First-principles data

With PET-MAD-S 1.6 (machine-learned potential), we obtain for Li4RaSb2 in R-3m, rhombohedral a formation energy per atom of -0.86 eV per atom.